Formula, Space group, System, Theory, Remark, Highest phonon wavenumber at q = 0 (without LO–TO splitting) [cm^-1]
Ni₂Pt₅Co₂Mn, #10, -, DFT-PBEsol, without LO-TO splitting, 259
LaLi5, F-43m, -, DFT-HSE06, without LO-TO splitting, 413
Cd₂Sr₃P₄, #12, -, DFT-PBEsol, without LO-TO splitting, 398
Rh₅Y₂P₂, #123, -, DFT-PBEsol, without LO-TO splitting, 400
SnGaRu₄Sc₂, #123, -, PET-MAD-S 1.6 (machine-learned potential), without LO-TO splitting, 275
C₂H₇N₃O₂, #2, at 1 GPa, r2SCAN+D3(BJ), without LO-TO splitting, 3309
Al₂InBAs₄, #8, -, MACE-MPA-0 (machine-learned potential), without LO-TO splitting, 414
Ti7AlN2, Fm-3m, -, DFT-PBEsol, without LO-TO splitting, 642
Ni₄CoPtFe₂, #123, -, MACE-MPA-0 (machine-learned potential), without LO-TO splitting, 257
NiPdCo₂Fe₆, #99, -, EAM (force field), doubtful: it relaxed to a cell whose proportions differ from the given one's by over 8%; without LO-TO splitting, 280
PtU₂C₂, #139, -, DFT-r2SCAN, doubtful; without LO-TO splitting, 626
PbNi₅As, #123, -, PET-OMat-S (machine-learned potential), without LO-TO splitting, 283
Mg8SSe7, P3m1, -, SevenNet-0 (machine-learned potential), without LO-TO splitting, 327
Cd₅Mg₂O₇, #44, -, PET-OMat-S (machine-learned potential), without LO-TO splitting, 543
Na₂H₄ScO₄Cl, #129, -, MACE-MPA-0+D3(BJ) (machine-learned potential), without LO-TO splitting, 3515
Cd3BN3, P4/mmm, -, SevenNet-l3i5 (machine-learned potential), without LO-TO splitting, 1592
AuLaZn₂Te₄, #10, -, PET-OMat-S (machine-learned potential), without LO-TO splitting, 208
InNb₂O₆, #12, -, SevenNet-0 (machine-learned potential), without LO-TO splitting, 692
AlScZnSeTe₃, #1, -, MACE-MPA-0 (machine-learned potential), without LO-TO splitting, 298
PSeO, #139, -, MACE-MPA-0 (machine-learned potential), without LO-TO splitting, 411
AgPt₅Se, #123, -, DFT-PBEsol, without LO-TO splitting, 199
CS₁₄, #166, at 3 GPa, rVV10, without LO-TO splitting, 1484
Sn₂RuRhBa, #129, -, SevenNet-l3i5 (machine-learned potential), without LO-TO splitting, 172
CsRbBrI, P4/mmm, -1% uniaxial strain along [100], optB88-vdW, without LO-TO splitting, 100
Cr₄W₅, #139, -, SevenNet-0 (machine-learned potential), without LO-TO splitting, 236
Al₆Ba₅, #187, -, DFT-PBEsol, without LO-TO splitting, 314
YRh2GeP, I4mm, -, DFT-HSE06, without LO-TO splitting, 409
MoNi5, P-62m, -, EAM (force field), without LO-TO splitting, 293
PtNi₄Co₃, #10, -, PET-OMat-S (machine-learned potential), without LO-TO splitting, 261
Zn₂BaCs₂S₄, #12, -, SevenNet-0+D3(BJ) (machine-learned potential), without LO-TO splitting, 286
Pd₅MnCd₄, #123, -, DFT-PBEsol, not the ground state; without LO-TO splitting, 233
Sc3Rh2Ag3, P-62m, -, SevenNet-l3i5 (machine-learned potential), without LO-TO splitting, 230